1. LaNi₂In (112̄0) surface (No. 166), 11.1 Å slab: PBEsol surface energy 1.29 J m-2
2. InGaB₂As₄ (No. 1): r2SCAN electron band mass 0.21 m₀
3. Ni3Sn-type Ni₃In, As atom occupying a Ni lattice site (As_Ni), 1/18 substitution: HISS (remark: doubtful) total spin moment m_s of the cell 11.59 μB
4. La2Zr2O7 (Fd-3m), Mn substituting for Zr, 1 in 8: r2SCAN+rVV10 total spin moment m_s of the cell 3 μB, largest single-site spin moment (m_max) 2.735 μB
5. Hf₂PtS₃Se₃, 2D sheet: HSE06 calculated widest band gap in the vicinity of the Fermi level 1.745 eV, calculated highest occupied to lowest unoccupied eigenvalue gap 1.745 eV
6. EuI2 (Pbca), Br substituting for I (3-fold site), 1 in 16: r2SCAN (remark: doubtful: it includes the strain energy of another functional's geometry) substitution energy E_sub -0.55 eV
7. NiAl2O4 (I41/amd), Ru substituting for Al, 1 in 8: PBEsol substitution energy E_sub 5.73 eV
8. Rb8Na4BiAs3 (Imm2): HSEsol calculated E_gap 0.47 eV
9. NdSF (P4/nmm), (100) surface, 5.8 Å film: r2SCAN (remark: doubtful: the cell isn't fully relaxed) VBM depth below vacuum 5.49 eV
10. Sb₄TeSe₅ (No. 8): rev-vdW-DF2 B_0 36 GPa
11. Li3TaSSe3 (R3m), Cl substituting for Se, 1 in 12: r2SCAN total spin moment m_s of the cell 1 μB, largest single-site spin moment (m_max) 0.446 μB
12. CuIrS₂, thin (112̄0)-oriented layer, thickness: approx. 14 Å, indexing: ordered cell, substitution: Rh for outermost Ir: BLYP conduction band minimum below the vacuum level 4.76 eV
13. YScCu₂O₂Se₂ (No. 99): SCAN calculated E_gap 1.42 eV
14. InSbS (No. 12): rVV10 B_0 20 GPa
15. CsMo₃S₃ (0001) surface (No. 176), 6.6 Å slab: r2SCAN+rVV10 surface energy 1.10 J m-2
16. ScCo₄Zn (No. 216), neutral vacancy on the Zn sublattice (V_Zn), 24-atom supercell, elemental reference states: PBEsol ΔE_f 2.45 eV